Task: estimate the G0W0@ωB97X-D3(BJ)//ωB97X-D3(BJ) result for gaseous SbCl2I (name: dichloroiodoantimony) (remark: not checked against measurements).
Answer: binding energy of occupied level 8, counted from the highest, with levels of like energy grouped 13.9 eV, binding energy of occupied level 9, counted from the highest, with levels of like energy grouped 18.0 eV, binding energy of occupied level 10, counted from the highest, with levels of like energy grouped 21.8 eV, binding energy of occupied level 11, counted from the highest, with levels of like energy grouped 25.0 eV and binding energy of occupied level 12, counted from the highest, with levels of like energy grouped 25.7 eV

Task: estimate the G0W0@ωB97X-D3(BJ)//ωB97X-D3(BJ) result for gaseous SnEtCl3 (name: trichloro(ethyl)tin) (remark: not checked against measurements).
Answer: binding energy of occupied level 8, counted from the highest, with levels of like energy grouped 14.2 eV, binding energy of occupied level 9, counted from the highest, with levels of like energy grouped 15.4 eV, binding energy of occupied level 10, counted from the highest, with levels of like energy grouped 16.4 eV, binding energy of occupied level 11, counted from the highest, with levels of like energy grouped 17.0 eV, binding energy of occupied level 12, counted from the highest, with levels of like energy grouped 21.3 eV and binding energy of occupied level 13, counted from the highest, with levels of like energy grouped 24.7 eV

Q: What does G0W0@ωB97X-D3(BJ)//ωB97X-D3(BJ) give for gaseous GaCp3 (name: tris(cyclopentadienyl)gallium) (remark: not checked against measurements)?
A: The binding energy of occupied level 8, counted from the highest, with levels of like energy grouped is 13.6 eV, the binding energy of occupied level 9, counted from the highest, with levels of like energy grouped is 13.8 eV, the binding energy of occupied level 10, counted from the highest, with levels of like energy grouped is 14.8 eV, the binding energy of occupied level 11, counted from the highest, with levels of like energy grouped is 17.1 eV, the binding energy of occupied level 12, counted from the highest, with levels of like energy grouped is 17.8 eV and the binding energy of occupied level 13, counted from the highest, with levels of like energy grouped is 22.0 eV.

Q: What does G0W0@ωB97X-D3(BJ)//ωB97X-D3(BJ) give for gaseous GaCl3(PMe3) (name: trichloro(trimethylphosphine)gallium) (remark: not checked against measurements)?
A: The binding energy of occupied level 8, counted from the highest, with levels of like energy grouped is 15.0 eV, the binding energy of occupied level 9, counted from the highest, with levels of like energy grouped is 15.0 eV, the binding energy of occupied level 10, counted from the highest, with levels of like energy grouped is 15.5 eV, the binding energy of occupied level 11, counted from the highest, with levels of like energy grouped is 16.2 eV, the binding energy of occupied level 12, counted from the highest, with levels of like energy grouped is 16.7 eV and the binding energy of occupied level 13, counted from the highest, with levels of like energy grouped is 19.3 eV.

Q: What does G0W0@ωB97X-D3(BJ)//ωB97X-D3(BJ) give for gaseous MgH(tBu) (name: (tert-butyl)hydridomagnesium) (remark: not checked against measurements)?
A: The binding energy of occupied level 8, counted from the highest, with levels of like energy grouped is 17.6 eV, the binding energy of occupied level 9, counted from the highest, with levels of like energy grouped is 22.0 eV and the binding energy of occupied level 10, counted from the highest, with levels of like energy grouped is 24.7 eV.

Q: What does G0W0@ωB97X-D3(BJ)//ωB97X-D3(BJ) give for gaseous AlH3(py) (name: trihydrido(pyridine)aluminium) (remark: not checked against measurements)?
A: The binding energy of occupied level 8, counted from the highest, with levels of like energy grouped is 15.0 eV, the binding energy of occupied level 9, counted from the highest, with levels of like energy grouped is 16.0 eV, the binding energy of occupied level 10, counted from the highest, with levels of like energy grouped is 17.2 eV, the binding energy of occupied level 11, counted from the highest, with levels of like energy grouped is 17.4 eV, the binding energy of occupied level 12, counted from the highest, with levels of like energy grouped is 19.0 eV and the binding energy of occupied level 13, counted from the highest, with levels of like energy grouped is 21.7 eV.

Q: What does G0W0@ωB97X-D3(BJ)//ωB97X-D3(BJ) give for gaseous GaMe2(OPh) (name: dimethyl(phenoxo)gallium) (remark: not checked against measurements)?
A: The binding energy of occupied level 8, counted from the highest, with levels of like energy grouped is 13.8 eV, the binding energy of occupied level 9, counted from the highest, with levels of like energy grouped is 14.1 eV, the binding energy of occupied level 10, counted from the highest, with levels of like energy grouped is 14.2 eV, the binding energy of occupied level 11, counted from the highest, with levels of like energy grouped is 14.2 eV, the binding energy of occupied level 12, counted from the highest, with levels of like energy grouped is 14.8 eV and the binding energy of occupied level 13, counted from the highest, with levels of like energy grouped is 15.2 eV.

Q: What does G0W0@ωB97X-D3(BJ)//ωB97X-D3(BJ) give for gaseous SbH2(NHtBu) (name: (tert-butylamido)dihydridoantimony) (remark: not checked against measurements)?
A: The binding energy of occupied level 8, counted from the highest, with levels of like energy grouped is 13.2 eV, the binding energy of occupied level 9, counted from the highest, with levels of like energy grouped is 14.1 eV, the binding energy of occupied level 10, counted from the highest, with levels of like energy grouped is 15.2 eV, the binding energy of occupied level 11, counted from the highest, with levels of like energy grouped is 16.0 eV, the binding energy of occupied level 12, counted from the highest, with levels of like energy grouped is 17.9 eV and the binding energy of occupied level 13, counted from the highest, with levels of like energy grouped is 18.7 eV.

Q: What does G0W0@ωB97X-D3(BJ)//ωB97X-D3(BJ) give for gaseous MgCp(NHtBu) (name: (tert-butylamido)(cyclopentadienyl)magnesium) (remark: not checked against measurements)?
A: The binding energy of occupied level 8, counted from the highest, with levels of like energy grouped is 13.6 eV, the binding energy of occupied level 9, counted from the highest, with levels of like energy grouped is 13.7 eV, the binding energy of occupied level 10, counted from the highest, with levels of like energy grouped is 13.8 eV, the binding energy of occupied level 11, counted from the highest, with levels of like energy grouped is 15.0 eV, the binding energy of occupied level 12, counted from the highest, with levels of like energy grouped is 15.6 eV and the binding energy of occupied level 13, counted from the highest, with levels of like energy grouped is 17.5 eV.

Task: estimate the G0W0@ωB97X-D3(BJ)//ωB97X-D3(BJ) result for gaseous Zn(GeH3)Cl (name: chloro(germyl)zinc) (remark: not checked against measurements).
Answer: binding energy of occupied level 8, counted from the highest, with levels of like energy grouped 24.3 eV

Task: estimate the G0W0@ωB97X-D3(BJ)//ωB97X-D3(BJ) result for gaseous GaMe3(PMe3) (name: trimethyl(trimethylphosphine)gallium) (remark: not checked against measurements).
Answer: binding energy of occupied level 8, counted from the highest, with levels of like energy grouped 15.5 eV, binding energy of occupied level 9, counted from the highest, with levels of like energy grouped 15.9 eV, binding energy of occupied level 10, counted from the highest, with levels of like energy grouped 18.5 eV, binding energy of occupied level 11, counted from the highest, with levels of like energy grouped 20.7 eV, binding energy of occupied level 12, counted from the highest, with levels of like energy grouped 21.2 eV and binding energy of occupied level 13, counted from the highest, with levels of like energy grouped 23.2 eV

Task: estimate the G0W0@ωB97X-D3(BJ)//ωB97X-D3(BJ) result for gaseous InCl2(NMe2) (name: dichloro(dimethylamido)indium) (remark: not checked against measurements).
Answer: binding energy of occupied level 8, counted from the highest, with levels of like energy grouped 14.2 eV, binding energy of occupied level 9, counted from the highest, with levels of like energy grouped 14.4 eV, binding energy of occupied level 10, counted from the highest, with levels of like energy grouped 15.5 eV, binding energy of occupied level 11, counted from the highest, with levels of like energy grouped 15.8 eV, binding energy of occupied level 12, counted from the highest, with levels of like energy grouped 16.5 eV and binding energy of occupied level 13, counted from the highest, with levels of like energy grouped 20.3 eV

Task: estimate the G0W0@ωB97X-D3(BJ)//ωB97X-D3(BJ) result for gaseous PbI2 (name: lead diiodide) (remark: not checked against measurements).
Answer: binding energy of occupied level 8, counted from the highest, with levels of like energy grouped 21.1 eV

Task: estimate the G0W0@ωB97X-D3(BJ)//ωB97X-D3(BJ) result for gaseous InF(OH)2 (name: fluorodihydroxoindium) (remark: not checked against measurements).
Answer: binding energy of occupied level 8, counted from the highest, with levels of like energy grouped 25.5 eV, binding energy of occupied level 9, counted from the highest, with levels of like energy grouped 26.0 eV, binding energy of occupied level 10, counted from the highest, with levels of like energy grouped 30.9 eV and binding energy of occupied level 11, counted from the highest, with levels of like energy grouped 34.8 eV